{"compound": "Al4NiRu3", "space_group": "Cmmm, no. 65", "method": "r²SCAN", "N(E) within ~0.2 eV of E_F [states/eV per atom]": 0.484}
{"compound": "ZnSn2S2Se", "space_group": "Cmc21, no. 36", "method": "GGA-PBEsol", "cell volume per atom [Å^3/atom]": 26.6}
{"compound": "C6H5NO3", "space_group": "P21/m, no. 11", "system": "at a pressure of 1 GPa", "method": "DD-PBE0", "calculated direct band gap [eV]": 5.184}
{"compound": "AlCo4W", "space_group": "F-43m, no. 216", "method": "vdW-DF-cx", "N(E) within ~0.2 eV of E_F [states/eV per atom]": 1.361, "spin polarization P close to the Fermi level [%]": -7.13}
{"compound": "Ga2InTeSe2", "space_group": "P3m1, no. 156", "system": "at a pressure of 2 GPa", "method": "HSE06+D3", "calculated direct band gap [eV]": 0.927}
{"compound": "CdGePSb", "space_group": "I212121", "method": "GGA-PBEsol", "cell volume per atom [Å^3/atom]": 26.3}
{"compound": "Hg3S2Se", "space_group": "P63mc, no. 186", "system": "at a pressure of 2 GPa", "method": "LDA", "cell volume per atom [Å^3/atom]": 25.2}
{"compound": "Nb9AsO25", "space_group": "P4/n, no. 85", "system": "-1.5% axial strain in the [110] direction", "method": "HSE", "cell volume per atom [Å^3/atom]": 13.3}
{"compound": "In2Bi2Sb2S9", "space_group": "C2/m, no. 12", "method": "rev-vdW-DF2", "enthalpy of formation [eV/atom]": -0.49}
{"compound": "CF5NS2", "space_group": "P-1", "system": "at 4.5 GPa", "method": "HSE06+D3", "calculated bandgap [eV]": 4.48}
{"compound": "Mg2SiSe4", "space_group": "P-3m1, no. 164", "method": "SOGGA", "absorption edge at α = 10 μm⁻¹ [eV]": 3.113, "optical reflectance for 589 nm light [%]": 24.30, "refractive index at a wavelength of 589 nm": 2.942, "k at 589 nm": 0.089, "refractive index at a wavelength of 193 nm": 2.508, "k at 193 nm": 2.243}
{"compound": "NbZnAgO4", "space_group": "I-4, no. 82", "system": "with the lattice vectors of AgZnVO4", "method": "HSE06+BSE", "lowest direct exciton binding energy [eV]": 0.777, "lowest bright exciton energy [eV]": 3.491, "index of refraction at 589 nm (excitons included)": 2.002}
{"compound": "SnGe4Se5", "space_group": "Immm, no. 71", "method": "r²SCAN", "cell volume per atom [Å^3/atom]": 23.2}
{"compound": "Cu3AsS2Se2", "space_group": "Fmm2, no. 42", "system": "biaxial ε_∥ = +2.4%, (100) plane", "method": "vdW-DF3-opt1", "N(E) within ~0.2 eV of E_F [states/eV per atom]": 0.304}
{"compound": "C12H16Cl2AuN4O2", "space_group": "P-1, no. 2", "system": "biaxial ε_∥ = -1.6%, (001) plane", "method": "r²SCAN+D3(BJ)", "a-axis length [Å]": 3.737, "length of lattice vector b [Å]": 7.791, "c lattice constant [Å]": 12.58, "D_calc [g/cm³]": 2.368, "average nearest-neighbor distance ⟨d_NN⟩ [Å]": 1.243, "shortest bond length from Cl to its first coordination sphere [Å]": 2.517}
{"compound": "Zr2Ba2N5", "space_group": "P4/mmm, no. 123", "method": "LDA (VWN)", "N(E) within ~0.2 eV of E_F [states/eV per atom]": 0.670}